When orthorhombic SnCa2Sb (Amm2) is calculated with PET-OMAD-S (machine-learned potential), the E_form is -0.76 eV/atom. We ran PET-OMat-S (machine-learned potential) on cubic Al4PAs3 (P-43m) and found that its E_form is -0.51 eV/atom. We ran PET-OMAD-S (machine-learned potential) on trigonal ScGe2SbSe5 (P3m1) (remark: doubtful: it includes the strain energy of another functional's geometry) and found that its E_form is -0.63 eV/atom. We ran PET-OMat-S (machine-learned potential) on rhombohedral Co4GeSi3 (R3) and found that its E_form is -0.49 eV/atom. We ran optB88-vdW on Cu3FeSi4 (R3) (remark: doubtful: it includes the strain energy of another functional's geometry) and found that its E_form is 0.15 eV/atom. When tetragonal FeMnMo2 (P4/mmm) is calculated with GGA-PBEsol, the E_form is 0.15 eV/atom. We ran GGA-PBE on tetragonal Cd2Fe9Sm (P4/mbm) and found that its E_form is 0.10 eV/atom. When monoclinic Sn3ZrO8 (P2) is calculated with GGA-PBE, the E_form is -2.03 eV/atom. We ran DFT-LDA on rhombohedral Bi4S3Te3 (R3m) (remark: doubtful: it includes the strain energy of another functional's geometry) and found that its E_form is -0.37 eV/atom. We ran PET-MAD-S 1.6 (machine-learned potential) on BaZnF4 (Cmc21) and found that its E_form is -3.45 eV/atom. When InGaAlP3 (Cm) is calculated with PBE+D3, the E_form is -0.42 eV/atom. When RuB2-type osmium diboride is calculated with r2SCAN meta-GGA, the E_form is -0.23 eV/atom. When tetragonal RuTiLa2O6 (P4/mmm) is calculated with GGA-PBEsol, the E_form is -2.77 eV/atom. When tetragonal NbTaS8 (P422) is calculated with GGA-PBE, the E_form is -0.56 eV/atom. We ran r2SCAN meta-GGA on trigonal SnNiCo (P3m1) (remark: doubtful: it includes the strain energy of another functional's geometry) and found that its E_form is 0.05 eV/atom. We ran GGA-PBEsol on monoclinic NiCo4Si10 (C2/m) (remark: doubtful: it includes the strain energy of another functional's geometry) and found that its E_form is -0.57 eV/atom. When cubic NiCu3 (Pm-3m) is calculated with GGA-PBEsol, the E_form is 0.01 eV/atom. When rhombohedral SnFe4Si3 (R3) is calculated with MACE-MPA-0 (machine-learned potential), the E_form is -0.22 eV/atom. We ran AM05 on monoclinic Zr3Hf5N8 (Cm) (remark: doubtful: it includes the strain energy of another functional's geometry) and found that its E_form is -2.05 eV/atom. When trigonal AlScN2 (P3m1) is calculated with GGA-PBE, the E_form is -1.44 eV/atom. When cubic ZnTlMg2 (F-43m) is calculated with PET-MAD-S 1.6 (machine-learned potential), the E_form is 0.11 eV/atom. When rhombohedral Cs2FI (R-3m) is calculated with r2SCAN+D3(BJ) (remark: doubtful: it includes the strain energy of another functional's geometry), the E_form is -2.36 eV/atom. When tetragonal Tl3AuNa4 (P-4m2) is calculated with PET-OMAD-S (machine-learned potential), the E_form is -0.15 eV/atom. We ran GGA-PBEsol on tetragonal Ni4PtMn5 (P4/mmm) and found that its E_form is 0.00 eV/atom.